Computed values

silicon (100) surface in the 2×1 reconstruction with one chlorine atom bonded to each dimer atom, surface Si atom (bonded to Cl and 2 Si, and to Cl of the adsorbate; 2.0 Å below the adsorbate-free surface's top heavy atom) beside reacted Cl2 (split into 2 × Cl (on Si)), surface coverage 0.85 nm⁻² by r2SCAN on r2SCAN+rVV10 geometries (remark: other products may be lower) → Q_Bader of Si (ground state) 1.23 e, Si Bader charge (core-hole state, incl. hole charge) 0.33 e
α-cristobalite SiO₂(101) with 4.9 Q³ silanols/nm², Si atom (in Cl2HOSi; bonded to O and 2 Cl, and to O of the surface) of the adsorbed product of the step O-SiCl3* + H2O → O-SiCl2(OH)* + HCl (earlier: SiCl4 binds at O-H and loses Cl as HCl), surface coverage 0.61 nm⁻² by r2SCAN on r2SCAN+rVV10 geometries (remark: the product may have lower forms) → Q_Bader of Si (ground state) 3.09 e, Si Bader charge (core-hole state, incl. hole charge) 2.96 e, Bader electron gain ΔN of the adsorbate in response to core ionization (overestimates the transferred charge) 0.23